Computed values

Formula & Space group & System & Functional & Remark & Result \\
\hline
bare TiN(100) facet & - & reaction HfCl3* → HfCl2* + Cl* (further dissociation; following HfCl4 → HfCl3* + Cl*; the grafted Hf is bonded to one N of the surface), periodic surface cell, 1.16 nm² & r²SCAN+rVV10 & not checked against measurements; a lower path may exist & reverse activation energy 0.17 eV \\
gas-phase dissociation PMe2(NCO) → PMe2 + NCO & - & - & ωB97M-V//ωB97X-D3(BJ) & not checked against measurements & bond dissociation energy D_0 3.91 eV \\
amorphous InGaZnO4 (cooled at 3 K/ps) & - & O atom (neighbours Ga at 1.86 Å (which has 3 O), Zn at 1.93 Å (4 O), In at 2.15 Å (5 O); 2.1 Å from the defect) at an O vacancy (charge 0; the missing O was bonded to 3 Ga; nearest metals Ga at 1.7 Å, Ga at 1.9 Å, Ga at 2.4 Å, Ga at 2.8 Å and Zn at 3.3 Å) & HSE06 ΔSCF on r²SCAN geometries & not checked against measurements; a learned potential made the glass & O 1s chemical shift in binding energy, referenced to the average of all O sites in the defect-free film -0.41 eV \\
reaction HfCl$_3$(OSiH$_3$)(g) + e⁻ → HfCl$_3$⁻(g) + SiH$_3$O(g) & - & - & PBE0-D3(BJ)//ωB97X-D3(BJ) & not checked against measurements & minimum energy thermochemically required for the reaction at 0 K 4.73 eV \\
gaseous WCl2Br & - & name: bromodichlorotungsten & B2GP-PLYP-D3(BJ)//ωB97X-D3(BJ) & not checked against measurements & vertical ionization energy 8.21 eV; vertical electron affinity (VEA) 1.55 eV; adiabatic electron affinity 1.82 eV; VDE (anion) 2.52 eV \\
beta-gallium oxide & - & point defect Cu$_{\mathrm{Ga}}$, 6-fold O-coordinated Ga site, mean distance 2.00 Å, total magnetic moment 2 μB for q = 0 and 1 μB for q = -1 & HSE06 & such energies were too low in their lab check & vertical emission energy for radiative electron capture at charge state 0 1.14 eV; vertical absorption energy for exciting an electron from the defect at charge -1 to the conduction band 3.09 eV \\
N(CH$_3$)$_2$ adlayer on the Si-terminated WSi$_2$(112) surface (tetragonal phase) & - & cell cross-section 1.24 nm^2 & r²SCAN+rVV10//rev-vdW-DF2 & not checked against measurements; the surface itself rearranges; a forced packing, past saturation & average formation energy per adsorbate at a coverage of 7.2 nm⁻², relative to gas-phase CH$_4$, NH$_3$ and H$_2$ 2.05 eV \\
a-Al$_2$O$_3$ with OH coverage of 7.2 nm⁻² & - & N atom (bonded to 2 H and C, and to Al of the surface) of intact adsorbed aniline, adsorbate coverage of 0.90 per nm² & HSE06 ΔSCF on r²SCAN+rVV10 geometries & one small patch, and a learned potential made the glass; the surface is metastable, as it has a lower form & N 1s XPS binding energy referred to the vacuum level of the surface before adsorption and calibrated to a single measured peak 406.22 eV \\
zinc-blende GaP & F-43m & Si on Ga's site next to a vacancy of Ga, in the lowest form on its migration path & HSE06 & not checked against measurements & lowest eigenvalue of the elastic dipole tensor in charge state -2, with the Fermi level at the VBM (positive for lattice expansion) -10.2 eV; elastic dipole P$_{mid}$ (intermediate eigenvalue, positive for outward expansion of the crystal), charge -2, E$_F$ = VBM -9.6 eV; elastic dipole tensor, max. principal value (q = -2, E$_F$ at VBM, > 0 for expansion) -8.4 eV \\
α-quartz silica & - & P$_{\mathrm{Si}}$-B$_{\mathrm{Si}}$ associate, charge -1, spin 1/2, about C1 symmetry, nucleus: O with 1 P at 1.61 Å and 1 Si at 1.62 Å, 1.61 Å from the atom with the most spin, the lower in isotropic coupling's size of 2 such & DD-PBE0 on HSE06 geometries & this charge is never the stable one & ¹⁷O A$_{iso}$ -17.6 MHz; b(¹⁷O) in A∥ = a + 2b -3.26 MHz; electric quadrupole interaction constant eQV_zz/h of O-17 -7.96 MHz; spin density integrated over the atom's Voronoi cell 0.019 electrons \\
3C-SiC (space group F-43m) doped with 1.8×10²¹ cm⁻³ Sb occupying 3.7% of the Si sites & - & periodic neutral impurities, r2SCAN lattice of the undoped host, spin-orbit coupling neglected & TASK on r²SCAN geometries & not checked against measurements & rms electron–impurity matrix element times supercell volume at momentum transfer 0.96 Å⁻¹, 0.89 eV from the band edge 4 eV Å³ \\
H loss from CH$_3$CH* to give CH$_2$CH* and H* on the Si-terminated (210) facet of TiSi (axis convention b < c < a) & - & - & RPBE//rev-vdW-DF2 & - & E$_a$ from the adsorbed reactant 0.67 eV \\
a free-standing (011) film of 8 cation layers cut from polar orthorhombic (Pca21) HfO2 & - & polar axis c, with 1 × (OH⁻ added on the positive face and H⁺ added on the negative face) per 37 Å² cell & r²SCAN+rVV10 & not checked against measurements & γ$_{surf}$ (mean of both faces, relative to the crystal and free H2O at 0 K) 1.47 J/m2; ΔE vs. bulk m-phase (P21/c) and free H$_2$O at 0 K 471.8 meV per cation; ΔE$_{bulk}$ of the parent phase relative to the m-phase (P21/c) 44.8 meV per cation \\
gas-phase dissociative electron attachment e⁻ + Rh(acac)(cod) → Rh(cod)⁻ + acac & - & acac: acetylacetonato, cod: 1,5-cyclooctadiene & PBE0-D3(BJ)//ωB97X-D3(BJ) & not checked against measurements; a ground state's spin is unsure & minimum energy thermochemically required for the reaction at 0 K 4.24 eV \\
isolated neutral Cd–Ba atom pair & - & lowest electronic state found, relative to the separated-atom limit & scalar-relativistic Hartree-Fock & not checked against measurements & interaction energy ΔE$_{int}$ at 1.4 Å 60.89 eV; interaction energy ΔE$_{int}$ at 1.5 Å 43.09 eV; interaction energy ΔE$_{int}$ at 1.6 Å 31.01 eV; interaction energy ΔE$_{int}$ at 1.8 Å 16.82 eV; interaction energy ΔE$_{int}$ at 2 Å 9.662 eV; interaction energy ΔE$_{int}$ at 2.2 Å 5.858 eV \\
gas-phase dissociation Zr(MeCp)Me⁺ → ZrMe + MeCp⁺ & - & - & ωB97M-V//ωB97X-D3(BJ) & not checked against measurements; a ground state's spin is unsure & D(0 K) 6.83 eV \\
zinc-blende SiGe & F-43m & vacancy of Ge next to a vacancy of Si, an ordered alloy, charge +1, spin 1/2, about Cs symmetry, nucleus: Si with 4 Ge at 2.40 to 2.41 Å, 3.92 Å from the atom with the most spin & PBEsol on HSE06 geometries & - & spin density integrated over the atom's Voronoi cell 0.032 electrons \\
indium zinc oxide (amorphous, 1 In per 2 Zn) & - & O atom (neighbours Zn at 1.98 Å (which has 4 O), Zn at 2.02 Å (4 O), Zn at 2.12 Å (4 O), In at 2.15 Å (5 O); 2.67 Å from the defect) at an O vacancy holding two H (charge +1; as two H on metals; the missing O was bonded to 1 In and 3 Zn; nearest metals Zn at 1.7 Å, In at 1.9 Å, Zn at 2.2 Å, Zn at 2.7 Å and In at 3.2 Å) & r2SCAN & a learned potential made the glass; this form is never the stable one in HSE06 & local s spin magnetization inside the PAW sphere 0.002 electrons; n$_p$↑ − n$_p$↓ within the atomic PAW sphere 0.057 electrons \\
Si(111) with every top Si atom bearing a single H & - & etch step (*Si)3SiH + HF(g) + NH3(g) → (*Si)3SiF + H2(g) + NH3(g) (HF replacing H, with NH3 as the proton's relay), 1.15 nm^2 surface supercell & ωB97M-V//r²SCAN+rVV10 with a CCSD(T) cluster correction & not checked against measurements & total adsorption energy of both molecules before reaction, negative if bound -0.74 eV; net reaction energy including product desorption, relative to the separated reactants -0.91 eV; energy of reaction from the isolated reactants to the adsorbed products, without desorption -1.13 eV; ΔE$_{des}$ for both gaseous products 0.22 eV \\
4H-silicon carbide & - & point defect Fe$_{\mathrm{i}}$, 4H polytype, charge -1, spin 1/2, about C1 symmetry, nucleus: Si with 4 C at 1.78 to 1.90 Å, 3.8 Å from the atom with the most spin & DD-PBE0 on HSE06 geometries & - & spin density integrated over the atom's Voronoi cell 0.001 electrons \\
reaction Pt(MeCp)* → Pt* + (MeCp)* on Pt(111) & - & - & rev-vdW-DF2 & - & stretched Pt-C bond length in the TS geometry (bond breaking) 2.47 Å; imaginary frequency of the transition state (magnitude, rigid slab) 68 cm^-1; Bader charge on the adsorbate in the transition state (net) 0.08 e; ZPE difference between transition state and initial state -0.07 eV \\
tetragonal (P42/nmc) ZrO2 with Ba on 3.12% of the cation sites and compensating vacancies on 1.56% of the O sites & - & clamped to the polar phase's (111) plane at -3% biaxial strain, in its own lowest orientation, one quasi-random Zr31BaO63 cell & LDA & the same calculation in r2SCAN+rVV10 missed its lab check; the tetragonal cell is distorted, and is tetragonal only on average & relative energy with respect to the ferroelectric Pca2_1 film -43.9 meV per formula unit \\
cyclo[C(CHC)CHCHCHCHCH]* + O* → cyclo[C(CHC)CHCCHCHCH]* + OH* on Ru(10$\bar{1}$1) & - & - & rev-vdW-DF2 & not checked against measurements & energy of reaction with all species adsorbed separately 0.82 eV \\
Al$_3$Sc (scandium trialuminide) & Pm$\bar{3}$m, No. 221 & substitutional W on the Al sublattice at an anti-phase boundary on (111), displacement vector 1/2[1$\bar{1}$0] & RPBE on rescaled r²SCAN geometries (VASP) & not checked against measurements & ΔE$_{seg}$ (site adjacent to the fault plane, nearest position, negative = segregation favored) -0.016 eV; minimum segregation energy among sites near the fault, negative if attractive -0.830 eV \\
interstitial O in a stack of amorphous HfO2 between TaN(001) electrodes & - & 1.9 Å from the electrode's outer plane at interface 2, 8.0×10¹³ per cm² & LAK & one site in one model; includes a wider rearrangement of the stack; only its sign was checked against measurements & electron injection barrier shift (positive = EWF increase) -0.13 eV \\
bixbyite dysprosium oxide & - & point defect N$_{\mathrm{i}}$ & DD-RSH-CAM & a lower state may be missing; a further charge may be stable; this method missed its lab check & q$_{max}$ (stable charge states) 3 e \\
aqueous-phase HCl attack that cleaves the Hf–O bond of the Hf-silicate model cluster HfF$_3$-OSi(OH)$_3$ & - & +3 explicit H2O, 1 M etchant in already associated form, alternative to the lowest route found, entering ligand binds the metal first & r²SCAN-D4/SMD//B3LYP-D4 & this method missed its lab check; the metal has fewer neighbors than in many solids, so may react far more easily than its film; the metal may hold too few waters; ωB97M-V's barriers on metals are below measured ones; forms with a further bridge, which can be much lower, were left out & largest free energy barrier at 25 °C measured from the reactants or any preceding minimum 37.0 kJ/mol \\
gaseous RuCp(dmpd) & - & name: (cyclopentadienyl)(2,4-dimethylpentadienyl)ruthenium & ωB97M-V//ωB97X-D3(BJ) & not checked against measurements & vertical ionization energy 7.05 eV; adiabatic ionization potential 6.62 eV \\
bare Cu(111) & - & reaction Ru(tmm)(CO)3 → Ru(tmm)(CO)2* + CO* (Ru(tmm)(CO)3 = tricarbonyl(trimethylenemethane)ruthenium) at a full inhibitor layer of diethyl sulfide (bound by Et2S → C4H9S* + ½ H2; 2.7 per nm²), less one molecule per cell,, 1.48 nm² cell, gas at 10 Pa & transition-state theory on r²SCAN+rVV10 & not checked against measurements; the inhibitors move aside, over an unknown barrier; the product can fall back, so it assumes a further step that takes 1 s; with estimated vibrations & log10 of the net rate per site in s⁻¹ at 150 °C, ignoring competing reactions -0.3; log10 of the net rate per site in s⁻¹ at 250 °C, ignoring competing reactions -2.8; log10 of the net rate per site in s⁻¹ at 350 °C, ignoring competing reactions -4.4 \\
gas-phase dissociative ionization e⁻ + MgH(iPr) → Mg(iPr) + H⁺ + 2 e⁻ & - & - & B2GP-PLYP-D3(BJ)//ωB97X-D3(BJ) & not checked against measurements & minimum energy thermochemically required for the reaction at 0 K 16.35 eV \\
wurtzite AlN & P63mc & interstitial C, charge +1, spin 1/2, about Cs symmetry, nucleus: N with 4 Al at 1.86 to 1.91 Å, 3.73 Å from the atom with the most spin, mean of 2 alike & r²SCAN on HSE06 geometries & the sign means little, as η is near 1 & C$_Q$(¹⁴N) 0.36 MHz \\
HfZrO$_4$ (HZO) & Pc, No. 7 & H$_{\mathrm{i}}$-C$_{\mathrm{O}}$ associate, polar orthorhombic phase, Hf and Zr in alternate (001) planes, charge -1, at a 4-fold site of O, C1 symmetry, local vibrational mode: the highest of 3, mainly a stretch of C-H & r2SCAN & - & 1D anharmonic fundamental frequency along this mode 2820 cm^-1; first overtone ν$_{02}$ (anharmonic) 5486 cm^-1; anharmonic fundamental wavenumber with deuterium substituted for hydrogen 2103 cm^-1; anharmonic H/D frequency ratio 1.341; anharmonic frequency shift relative to the harmonic value -5.1 % \\